Computed values

Li2CuO2 (C2/m), N substituting for O, 1 in 12 by r²SCAN => lattice constant a 6.404 Å, lattice constant b 2.809 Å, lattice constant c 5.259 Å, mean distance from the doped site to its 6 nearest neighbours 1.984 Å, change in volume per atom 0.754 %
Hf<sub>5</sub>Si<sub>3</sub> (P6<sub>3</sub>/mcm, No. 193), Lu-for-Hf substitution (8-fold site), 1 in 20 by r²SCAN => lattice constant a 7.874 Å, lattice constant c 5.501 Å, mean distance from the doped site to its 8 nearest neighbours 2.810 Å, change in volume per atom 0.704 %